Calculated properties

| formula | symmetry | functional | density of states within about 0.2 eV of the Fermi level [states/eV per atom] | Drude plasma energy (mean over directions) [eV] | resistivity times mean free path, ρλ (mean over directions) [10⁻¹⁶ Ω m²] |
|---|---|---|---|---|---|
| TiNbSi | Fmmm | r²SCAN | 0.655 | 3.681 | 13.79 |